Calculated properties

We ran r²SCAN on an O atom (bonded to 2 In, 1 Ga and 1 Zn; 3.35 Å from the defect) at an O vacancy holding two H (charge 0; as two H on metals; the missing O was bonded to 3 In; nearest metals In at 1.9 Å, In at 2.1 Å, In at 2.3 Å, In at 3.1 Å and Ga at 3.4 Å) in amorphous phase of In-Ga-Zn-O with 2:1:1 cation stoichiometry (remark: such values missed their lab check; a learned potential made the glass) and found that its quadrupole coupling C_Q of ¹⁷O is -2.52 MHz and its field-gradient asymmetry η is 0.37. We ran HSE06 on an Al atom (bonded to 2 O at 1.77 to 1.78 Å and 1 C at 1.97 Å; 1.9 Å from the defect's centre; 1.1 Å into the amorphous Al2O3 from the interface at the C face (000-1) of 4H-SiC) at an O vacancy (charge 0; 1.8 Å into the amorphous Al2O3 from the interface at the C face (000-1) of 4H-SiC) in a stack of Al2O3 on a 4H-SiC(0001) substrate (remark: one small model of the interface) and found that its intrinsic-atomic-orbital (IAO) charge of Al (ground state) is 1.02 e. When Co in place of one Ru atom 0.7 Å below the Ru(10-10) surface is calculated with rev-vdW-DF2, the height of Co above the clean surface's top atoms is -0.75 Å, the displacement of Co from the lattice site is 0.06 Å, the distance from Co to the nearest Ru is 2.58 Å, the Bader charge of Co is 0.10 e and the largest displacement of a host atom is 0.03 Å. We ran harmonic transition-state theory on r²SCAN+rVV10//rev-vdW-DF2 on the surface step [Al(C2H5)(acac)]_ads → [Al(C2H5)]_ads + [acac]_ads on the Al/Ru-terminated (110) facet of RuAl (acac: acetylacetonate) (remark: the same calculation in rev-vdW-DF2 missed its lab check on barriers; DFT didn't follow the whole path; the slab's lower magnetic state isn't used) and found that its log10 of the forward rate constant in s⁻¹ (200 °C) is 3.3, its log10 of the forward rate constant in s⁻¹ (300 °C) is 5.2, its log10 of the forward rate constant in s⁻¹ (400 °C) is 6.6 and its log10 of the backward rate constant in s⁻¹ (300 °C, per site at unit coverages) is 10.1. When the fcc Ir Σ3(112)[1-10] symmetric tilt GB with Mo solute (taking the place of iridium atoms, 5.52 solute atoms per square nanometre) is calculated with PBEsol + Landauer transport (remark: the same calculation in r2SCAN missed its lab check on pure metals' clean boundaries; the solute hardly binds there; the solute's site lies off the boundary plane; may not be converged), the specific resistance added to the clean boundary's is 0.2 fΩ m², the specific resistance is 0.762 fΩ m², the mean electron reflection probability is 60.6 % and the Landauer conductance per area is 0.7944 ×10¹⁵ S/m². When F absorbed interstitially beneath the Ru/Si mixed-terminated RuSi(110) surface (CsCl-type structure) (1.4 F nm⁻², minimum-energy subsurface site no deeper than 2.15 Å) is calculated with rev-vdW-DF2 (remark: a host atom moved far off its site; metastable, as a structure with a displaced host atom lies lower), the largest displacement of a host atom is 1.26 Å and the strain energy of the host lattice is 3.55 eV. When an O atom (of a hydroxyl; neighbours In at 2.19 Å (which has 6 O), In at 2.27 Å (6 O), In at 2.29 Å (5 O); H at 0.973 Å; 0.97 Å from the defect) at interstitial H (charge -1; as a hydroxyl; nearest metals In at 2.6 Å, In at 2.7 Å, In at 2.7 Å, In at 2.9 Å and In at 3.5 Å) in In2O3 in the amorphous state is calculated with LAK on r²SCAN geometries (remark: such values missed their lab check; a learned potential made the glass; it may ionize in a larger cell; metals trap two of the electrons, and in HSE06 such forms are almost never as stable as charge +1; includes a lasting rearrangement of the glass), the quadrupole coupling C_Q of ¹⁷O is -5.98 MHz and the field-gradient asymmetry η is 0.17. When the reaction Si3H8* + Cl* → SiH3SiH2SiH2* + HCl* on Si-terminated MnP-type RhSi(011) (axes b < a < c) precovered with 7.6 Cl per nm² (lateral cell area: 1.58 nm²) is calculated with rev-vdW-DF2 (remark: the layer rearranges into a higher form than its reference, and a lower one may exist), the Si-H distance in the transition state (breaking bond) is 1.76 Å, the H-Cl distance in the transition state (forming bond) is 1.66 Å, the magnitude of the transition state's imaginary frequency (rigid slab) is 700 cm-1, the net Bader charge on the adsorbate in the transition state is -0.02 e and the zero-point correction to the forward barrier is -0.07 eV. We ran PBEsol on r²SCAN geometries on substitutional Sb on the Ru site in amorphous Ru50Zr50 (unweighted average over sites) (remark: the same calculation in r2SCAN missed its lab check; a learned potential made the glass; some hops differ from the host atom's; sites were chosen for an easy hop of the host's atom) and found that its activation energy of the vacancy hop relative to Ru's own (barrier difference less binding) is -0.23 eV. We ran HSE06 on r²SCAN geometries on an O atom (bonded to 3 In and 1 Ga; 2.75 Å from the defect) at an O vacancy (charge +2; the missing O was bonded to 3 Ga; nearest metals Ga at 1.6 Å, Ga at 2.1 Å, Ga at 2.7 Å, Ga at 2.7 Å and In at 3.2 Å) in a-InGaZnO4 cooled at a rate of 3 × 10¹² K/s (remark: such values missed their lab check; a learned potential made the glass; includes a lasting rearrangement of the glass) and found that its quadrupole coupling C_Q of ¹⁷O is 2.99 MHz. We ran HSE06 on r²SCAN geometries on a Zn atom (bonded to 5 O; 3.21 Å from the defect) at an O vacancy holding two H (charge 0; as two H on metals; the missing O was bonded to 2 In and 1 Zn; nearest metals Zn at 1.9 Å, In at 2.2 Å, In at 2.4 Å, Zn at 3.2 Å and In at 3.4 Å) in a-InZnO (In:Zn = 5:1) (remark: such values missed their lab check; a learned potential made the glass; the structure isn't a minimum in HSE06) and found that its quadrupole coupling C_Q of ⁶⁷Zn is -11.5 MHz. When gaseous MoO2Cl(NH2) (name: amidochlorodioxomolybdenum) is calculated with binary-encounter-Bethe (BEB) theory on G0W0 levels//ωB97X-D3(BJ) (remark: not checked against measurements), the electron-impact ionization rate coefficient (Maxwellian electrons, kT = 2 eV) is 1.8e-16 m³/s, the electron-impact ionization rate coefficient (Maxwellian electrons, kT = 3 eV) is 1.9e-15 m³/s, the electron-impact ionization rate coefficient (Maxwellian electrons, kT = 5 eV) is 1.4e-14 m³/s and the electron-impact ionization rate coefficient (Maxwellian electrons, kT = 10 eV) is 8.3e-14 m³/s.